tetragonal Ba2MoO6Zr [I4/mmm] / r²SCAN / density of electronic states g(E) within roughly 0.4 eV on either side of the Fermi level 0.264 states/eV per atom / electron spin polarization in an energy window around EF 96.40 % / largest atomic spin magnetic moment 1.209 μB
triclinic BrINbSe2 [P-1], sulfur on the iodine site (SI), 1 out of 6 / LDA / computed gap between the highest occupied and lowest unoccupied levels 0.040 eV
α-ferrous sulfate [Cmcm], neutral oxygen-site vacancy (VO) (2-fold site), 36 atoms per supercell / HSE (remark: doubtful) / computed largest eigenvalue gap in the neighborhood of the Fermi level 3.459 eV
hexagonal BaKMo6Te6 [P-6] / PET-OMat-S (machine-learned potential) / Voigt–Reuss–Hill shear modulus 19.64 GPa / aggregate Young's modulus Y (VRH) 49.66 GPa / maximum zone-centre phonon frequency ω_max of the modelled cell 261.4 cm-1 / ΔH_mix relative to BaMo3Te3 (P63/m) and KMo3Te3 (P63/m) -8.073 meV/atom / Poisson's ratio (Voigt–Reuss–Hill average) 0.265 / longitudinal wave speed cL in a polycrystal 3.045 km s⁻¹
delta-Al3Pd2 [P-3m1], germanium on the palladium site (GePd), x_Ge = 3.57% / r²SCAN / a-axis lattice constant 4.224 Å / unit cell dimension c 5.167 Å / avg. dopant–NN distance (11 neighbors) 2.771 Å / change in cell volume per atom 0.450 %
Ti3IrO [I4/mcm], neutral O vacancy, 30-atom cell / GGA-PBEsol / density of electronic states g(E) within roughly 0.4 eV on either side of the Fermi level 0.844 states/eV per atom
tetragonal Mo8V [I4/mmm], (100) surface, 9.3 Å slab / GGA-PBEsol / work function Φ 4.16 eV
hexagonal BaCuSb [P6_3/mmc], tin on the antimony site (SnSb), 1 out of 8 / GGA-PBEsol (remark: doubtful) / net spin magnetic moment per cell 0.314 μB / largest atomic spin magnetic moment 0.031 μB
tetragonal Fe4P2Sc [P4_2/mnm], (001) surface, 7.0 Å slab / GGA-PBEsol / surface energy σ 2.71 J m-2
trigonal CoRu2 [P-3m1], (0001) surface, 12.6 Å slab / GGA-PBEsol / mean NN distance 2.513 Å / slab thickness between the outermost nuclei 10.27 Å / min. internuclear distance 2.487 Å
trigonal ordered WSe0.5Te1.5 [P-3m1], phosphorus on the selenium site (PSe), 1 out of 8 / r2SCAN+rVV10 (remark: doubtful) / substitution energy E_sub 1.13 eV
trigonal S5Se3Sn3Zr [P3m1], nitrogen on the sulfur site (NS) (site 3 of 5), 1 out of 15 / r2SCAN+D3(BJ) / a-axis lattice constant 3.715 Å / unit cell dimension c 23.75 Å / avg. dopant–NN distance (3 neighbors) 2.066 Å / change in cell volume per atom -2.361 %